First-principles data

| compound | symmetry | theory | result |
|---|---|---|---|
| In2TeSe | P3m1 | SevenNet-0+D3(BJ) (machine-learned potential) | Voigt–Reuss–Hill shear modulus 7.52 GPa; Hill Young's modulus E$_{H}$ 20.74 GPa; second-order elastic constant C$_{11}$ 52.35 GPa; second-order elastic constant C$_{12}$ 24.48 GPa; second-order elastic constant C$_{13}$ 15.40 GPa; second-order elastic constant C$_{33}$ 45.41 GPa |
| AlB3P4 | P-43m | PBEsol | Voigt–Reuss–Hill shear modulus 101.8 GPa; Hill Young's modulus E$_{H}$ 244.5 GPa; second-order elastic constant C$_{11}$ 244.8 GPa; second-order elastic constant C$_{12}$ 81.87 GPa; second-order elastic constant C$_{44}$ 118.2 GPa |
| ordered K$_{2}$Se$_{0.25}$S$_{0.75}$ | No. 221 | r2SCAN | Voigt–Reuss–Hill shear modulus 9.52 GPa; Hill Young's modulus E$_{H}$ 24.59 GPa; formation energy referenced to the Fm-3m phases of K$_{2}$Se and K$_{2}$S 2.372 meV atom⁻¹; Hill-averaged Poisson ratio 0.291; polycrystalline longitudinal sound velocity 4.085 km s⁻¹; shear sound speed (polycrystalline) 2.216 km s⁻¹ |
| PtCu$_{4}$ | No. 71 | MEAM (force field) | Voigt–Reuss–Hill shear modulus 48.32 GPa; Hill Young's modulus E$_{H}$ 131.5 GPa; Hill-averaged Poisson ratio 0.361; polycrystalline longitudinal sound velocity 4.321 km s⁻¹; shear sound speed (polycrystalline) 2.015 km s⁻¹; Θ$_{D}$ (elastic) 290.8 K |
| ordered Sn$_{0.6}$Si$_{0.1}$Ge$_{0.3}$ | No. 6 | PET-OMat-S (machine-learned potential) | Voigt–Reuss–Hill shear modulus 26.20 GPa; Hill Young's modulus E$_{H}$ 65.04 GPa; highest zone-center phonon frequency of the computed cell 338.9 cm^-1; formation energy referenced to the Cm phases of Sn$_{3}$Ge$_{2}$ and Sn$_{3}$Si$_{2}$ 2.201 meV atom⁻¹; Hill-averaged Poisson ratio 0.241; Vickers hardness (empirical model) 3.956 GPa |
| CoNiSi$_{4}$ | No. 123 | PBE | Voigt–Reuss–Hill shear modulus 74.59 GPa; Hill Young's modulus E$_{H}$ 194.6 GPa; formation energy referenced to the Fm-3m phases of NiSi$_{2}$ and CoSi$_{2}$ -36.77 meV atom⁻¹ |
| ordered In$_{1.5}$Ga$_{0.5}$NAs | No. 42 | PET-OMat-S (machine-learned potential) | Voigt–Reuss–Hill shear modulus 33.18 GPa; Hill Young's modulus E$_{H}$ 86.92 GPa; highest zone-center phonon frequency of the computed cell 462.6 cm^-1; formation energy referenced to the P-4m2 phases of Ga$_{2}$NAs and In$_{2}$NAs 0.357 meV atom⁻¹; Hill-averaged Poisson ratio 0.310; Vickers hardness (empirical model) 5.010 GPa |
| In2Ga4P3As3 | Cm | PET-OMAD-S (machine-learned potential) | Voigt–Reuss–Hill shear modulus 35.09 GPa; Hill Young's modulus E$_{H}$ 89.36 GPa; highest zone-center phonon frequency of the computed cell 346.3 cm^-1; formation energy referenced to the Cm phases of In$_{2}$PAs and Ga$_{2}$PAs 13.96 meV atom⁻¹; Hill-averaged Poisson ratio 0.273; Vickers hardness (empirical model) 5.299 GPa |
| ordered In$_{0.5}$Al$_{0.25}$Ga$_{0.25}$As$_{0.75}$Sb$_{0.25}$ | No. 6 | MACE-MPA-0 (machine-learned potential) | Voigt–Reuss–Hill shear modulus 23.56 GPa; Hill Young's modulus E$_{H}$ 61.62 GPa; highest zone-center phonon frequency of the computed cell 316.9 cm^-1; formation energy referenced to the Amm2 phases of In$_{2}$Ga$_{2}$As$_{3}$Sb and In$_{2}$Al$_{2}$As$_{3}$Sb 0.747 meV atom⁻¹; Hill-averaged Poisson ratio 0.308; Vickers hardness (empirical model) 3.558 GPa |
| Y$_{2}$Fe$_{3}$CoB$_{4}$ | No. 21 | MACE-MPA-0 (machine-learned potential) | Voigt–Reuss–Hill shear modulus 89.52 GPa; Hill Young's modulus E$_{H}$ 222.3 GPa; highest zone-center phonon frequency of the computed cell 532.7 cm^-1; formation energy referenced to the I4/mmm phases of YCo$_{2}$B$_{2}$ and YFe$_{2}$B$_{2}$ -5.793 meV atom⁻¹; Hill-averaged Poisson ratio 0.242; polycrystalline longitudinal sound velocity 6.588 km s⁻¹ |
| In$_{2}$AlN$_{3}$ | No. 36 | PBE | Voigt–Reuss–Hill shear modulus 67.80 GPa; Hill Young's modulus E$_{H}$ 175.4 GPa; Hill-averaged Poisson ratio 0.294; Vickers hardness (empirical model) 10.24 GPa; polycrystalline longitudinal sound velocity 6.275 km s⁻¹; shear sound speed (polycrystalline) 3.392 km s⁻¹ |
| Mn$_{3}$CoB$_{4}$ | No. 6 | SevenNet-0 (machine-learned potential) | Voigt–Reuss–Hill shear modulus 74.34 GPa; Hill Young's modulus E$_{H}$ 199.3 GPa; highest zone-center phonon frequency of the computed cell 778.4 cm^-1; formation energy referenced to the Pnma phases of CoB and MnB 21.56 meV atom⁻¹; Hill-averaged Poisson ratio 0.341; polycrystalline longitudinal sound velocity 6.714 km s⁻¹ |
| ordered ScIn$_{0.25}$Ga$_{0.25}$Al$_{0.5}$O$_{3}$ | No. 146 | MACE-MPA-0+D3(BJ) (machine-learned potential) | Voigt–Reuss–Hill shear modulus 89.00 GPa; Hill Young's modulus E$_{H}$ 229.4 GPa; second-order elastic constant C$_{11}$ 335.7 GPa; second-order elastic constant C$_{12}$ 154.8 GPa; second-order elastic constant C$_{13}$ 107.2 GPa; second-order elastic constant C$_{33}$ 250.1 GPa |
| In4GaSb2As3 | Cm | SevenNet-0 (machine-learned potential) | Voigt–Reuss–Hill shear modulus 15.31 GPa; Hill Young's modulus E$_{H}$ 40.94 GPa; highest zone-center phonon frequency of the computed cell 202.5 cm^-1; formation energy referenced to the Imm2 phases of In$_{4}$GaAs$_{5}$ and In$_{4}$GaSb$_{5}$ 7.973 meV atom⁻¹; Hill-averaged Poisson ratio 0.337; Vickers hardness (empirical model) 2.312 GPa |
| TiWTa$_{2}$Ge$_{4}$Si$_{4}$ | No. 21 | PET-OMAD-S (machine-learned potential) | Voigt–Reuss–Hill shear modulus 109.9 GPa; Hill Young's modulus E$_{H}$ 269.8 GPa; highest zone-center phonon frequency of the computed cell 387.9 cm^-1; formation energy referenced to the F222 phases of TiTaGe$_{2}$Si$_{2}$ and WTaGe$_{2}$Si$_{2}$ -10.76 meV atom⁻¹; Hill-averaged Poisson ratio 0.228; polycrystalline longitudinal sound velocity 5.765 km s⁻¹ |
| ordered In$_{0.6}$Al$_{0.4}$P$_{0.2}$As$_{0.8}$ | No. 160 | SevenNet-0 (machine-learned potential) | Voigt–Reuss–Hill shear modulus 19.26 GPa; Hill Young's modulus E$_{H}$ 51.32 GPa; second-order elastic constant C$_{11}$ 86.41 GPa; second-order elastic constant C$_{12}$ 41.55 GPa; second-order elastic constant C$_{13}$ 31.59 GPa; second-order elastic constant C$_{33}$ 78.17 GPa |
| matteuccite (NaH$_{3}$SO$_{5}$) | - | PBEsol | Voigt–Reuss–Hill shear modulus 12.67 GPa; Hill Young's modulus E$_{H}$ 32.60 GPa; Hill-averaged Poisson ratio 0.286; polycrystalline longitudinal sound velocity 4.460 km s⁻¹; shear sound speed (polycrystalline) 2.441 km s⁻¹; Θ$_{D}$ (elastic) 366.8 K |
| Ga5P3As2 | R3m | PET-MAD-S 1.6 (machine-learned potential) | Voigt–Reuss–Hill shear modulus 45.44 GPa; Hill Young's modulus E$_{H}$ 112.5 GPa; second-order elastic constant C$_{11}$ 140.4 GPa; second-order elastic constant C$_{12}$ 41.34 GPa; second-order elastic constant C$_{13}$ 32.37 GPa; second-order elastic constant C$_{33}$ 150.6 GPa |
| CoCu$_{3}$ | No. 221 | EAM (force field) | Voigt–Reuss–Hill shear modulus 55.78 GPa; Hill Young's modulus E$_{H}$ 146.3 GPa; highest zone-center phonon frequency of the computed cell 289.3 cm^-1; mixing enthalpy (reference states: Co and Cu, both in space group Fm-3m) 22.75 meV atom⁻¹; Hill-averaged Poisson ratio 0.312; polycrystalline longitudinal sound velocity 4.785 km s⁻¹ |
| InGaAl2O6 | Cm | MACE-MPA-0 (machine-learned potential) | Voigt–Reuss–Hill shear modulus 69.61 GPa; Hill Young's modulus E$_{H}$ 181.2 GPa; Hill-averaged Poisson ratio 0.301; polycrystalline longitudinal sound velocity 7.053 km s⁻¹; shear sound speed (polycrystalline) 3.760 km s⁻¹; Θ$_{D}$ (elastic) 557.6 K |
| ordered InSe$_{0.5}$S$_{0.5}$ | No. 31 | PET-OMat-S (machine-learned potential) | Voigt–Reuss–Hill shear modulus 12.93 GPa; Hill Young's modulus E$_{H}$ 30.94 GPa; Hill-averaged Poisson ratio 0.197; polycrystalline longitudinal sound velocity 2.601 km s⁻¹; shear sound speed (polycrystalline) 1.598 km s⁻¹; Θ$_{D}$ (elastic) 173.1 K |
| Zn3HgTe4 | P-43m | RPBE | Voigt–Reuss–Hill shear modulus 16.46 GPa; Hill Young's modulus E$_{H}$ 43.14 GPa; formation energy referenced to the F-43m phases of HgTe and ZnTe 7.687 meV atom⁻¹; Hill-averaged Poisson ratio 0.310; polycrystalline longitudinal sound velocity 3.253 km s⁻¹; shear sound speed (polycrystalline) 1.706 km s⁻¹ |
| Cs$_{2}$SnBr$_{3}$Cl$_{3}$ | No. 42 | PBEsol | Voigt–Reuss–Hill shear modulus 6.19 GPa; Hill Young's modulus E$_{H}$ 15.64 GPa; highest zone-center phonon frequency of the computed cell 282.2 cm^-1; formation energy referenced to the Fm-3m phases of Cs$_{2}$SnCl$_{6}$ and Cs$_{2}$SnBr$_{6}$ 4.062 meV atom⁻¹; Hill-averaged Poisson ratio 0.263; polycrystalline longitudinal sound velocity 2.175 km s⁻¹ |
| RuNiAgAl$_{2}$ | No. 107 | PET-OMat-S (machine-learned potential) | Voigt–Reuss–Hill shear modulus 68.70 GPa; Hill Young's modulus E$_{H}$ 177.4 GPa; second-order elastic constant C$_{11}$ 222.9 GPa; second-order elastic constant C$_{12}$ 113.0 GPa; second-order elastic constant C$_{13}$ 105.9 GPa; second-order elastic constant C$_{33}$ 187.0 GPa |
| ordered Sc$_{0.5}$In$_{0.5}$N | No. 10 | PET-OMat-S (machine-learned potential) | Voigt–Reuss–Hill shear modulus 104.5 GPa; Hill Young's modulus E$_{H}$ 262.2 GPa; Hill-averaged Poisson ratio 0.254 |
| SiGe3N4O2 | P1 | MACE-MPA-0 (machine-learned potential) | Voigt–Reuss–Hill shear modulus 61.92 GPa; Hill Young's modulus E$_{H}$ 152.7 GPa; highest zone-center phonon frequency of the computed cell 915.2 cm^-1; formation energy referenced to the Cmc21 phases of Si$_{2}$N$_{2}$O and Ge$_{2}$N$_{2}$O 0.322 meV atom⁻¹; Hill-averaged Poisson ratio 0.233; polycrystalline longitudinal sound velocity 6.628 km s⁻¹ |
| FeCoSi$_{4}$ | No. 166 | SevenNet-l3i5 (machine-learned potential) | Voigt–Reuss–Hill shear modulus 18.05 GPa; Hill Young's modulus E$_{H}$ 52.36 GPa; second-order elastic constant C$_{11}$ 203.6 GPa; second-order elastic constant C$_{12}$ 162.7 GPa; second-order elastic constant C$_{13}$ 153.2 GPa; second-order elastic constant C$_{33}$ 227.4 GPa |
| ordered Na$_{0.25}$Li$_{0.75}$I | No. 221 | PBEsol | Voigt–Reuss–Hill shear modulus 12.80 GPa; Hill Young's modulus E$_{H}$ 31.89 GPa; highest zone-center phonon frequency of the computed cell 182.4 cm^-1; formation energy referenced to the Fm-3m phases of NaI and LiI 21.58 meV atom⁻¹; Hill-averaged Poisson ratio 0.245; polycrystalline longitudinal sound velocity 3.033 km s⁻¹ |
| ordered CaTe$_{0.75}$Se$_{0.25}$ | No. 221 | PET-MAD-S 1.6 (machine-learned potential) | Voigt–Reuss–Hill shear modulus 28.19 GPa; Hill Young's modulus E$_{H}$ 69.00 GPa; highest zone-center phonon frequency of the computed cell 183.4 cm^-1; formation energy referenced to the Fm-3m phases of CaTe and CaSe 30.56 meV atom⁻¹; Hill-averaged Poisson ratio 0.224; polycrystalline longitudinal sound velocity 4.363 km s⁻¹ |
| CoAuSi$_{4}$ | No. 166 | PET-OMat-S (machine-learned potential) | Voigt–Reuss–Hill shear modulus 26.03 GPa; Hill Young's modulus E$_{H}$ 73.38 GPa; second-order elastic constant C$_{11}$ 205.3 GPa; second-order elastic constant C$_{12}$ 136.2 GPa; second-order elastic constant C$_{13}$ 92.24 GPa; second-order elastic constant C$_{33}$ 178.7 GPa |
| Co$_{3}$RuSi$_{8}$ | No. 221 | MACE-MPA-0 (machine-learned potential) | Voigt–Reuss–Hill shear modulus 33.57 GPa; Hill Young's modulus E$_{H}$ 94.68 GPa; highest zone-center phonon frequency of the computed cell 388.9 cm^-1; formation energy referenced to the Fm-3m phases of CoSi$_{2}$ and RuSi$_{2}$ 5.968 meV atom⁻¹ |
| ordered ZrBr$_{3.5}$Cl$_{0.5}$ | No. 1 | PET-MAD-S 1.6+D3(BJ) (machine-learned potential) | Voigt–Reuss–Hill shear modulus 6.78 GPa; Hill Young's modulus E$_{H}$ 17.20 GPa; highest zone-center phonon frequency of the computed cell 290.5 cm^-1; formation energy referenced to the P2/c phases of ZrCl$_{4}$ and ZrBr$_{4}$ -0.750 meV atom⁻¹; Hill-averaged Poisson ratio 0.268 |